Ag12CuAu (Cmmm, orthorhombic), +1% strain along [100], no Poisson relaxation | PBEsol | density of states within about 0.4 eV of the Fermi level 0.265 states/eV per atom
WRuIr2O8 (Cmm2, orthorhombic), ε_[100] = +3%, uniaxial | AM05 | density of states within about 0.4 eV of the Fermi level 0.517 states/eV per atom
Ti3VAl2N2 (P-3m1, trigonal), P-3m1 chemical order, 17% hetero-pairs | TASK | density of states within about 0.4 eV of the Fermi level 0.453 states/eV per atom
CoPt3Al12 (P4/mmm, tetragonal), biaxial ε_∥ = -2.25%, (001) plane | SCAN | density of states within about 0.4 eV of the Fermi level 0.386 states/eV per atom
BaY2Se3 (P-3m1, trigonal), C2/m ordering | TM | density of states within about 0.4 eV of the Fermi level 0.446 states/eV per atom
Y6AgIn5 (Cmmm), +1.6% uniaxial strain along [001] | PBEsol | density of states within about 0.4 eV of the Fermi level 0.665 states/eV per atom
Mg2GdPd (I4/mmm, tetragonal) | r²SCAN | density of states within about 0.4 eV of the Fermi level 0.476 states/eV per atom | shear modulus (Hill average) 10.98 GPa | Young's modulus (Hill average) 31.10 GPa | highest zone-centre vibration of the computed cell 261.2 cm⁻¹ | largest spin moment on one atom 7.450 μB | Poisson's ratio (Hill average) 0.416
Cu13Co2 (C2/m) | HSE06 | density of states within about 0.4 eV of the Fermi level 0.238 states/eV per atom | spin polarisation near the Fermi level -5.27 % | largest spin moment on one atom 1.982 μB